DFT (PBE) run on ordered W₀.₅Mo₀.₅Se₂, ultrathin sheet finished: EA = 3.62 eV
DFT-LDA run on ZrTiSeS₃O₂, ultrathin sheet (remark: doubtful) finished: EA = 4.84 eV
PBE+D3(BJ) run on monoclinic HfSnS₄ in C2/m, ultrathin sheet, 2 layers finished: EA = 6.20 eV
DFT (PBE) run on tetragonal LaCuOSe (lanthanum copper oxyselenide) in P4/nmm, (100)-oriented surface, 8.0 Å film finished: EA = 2.02 eV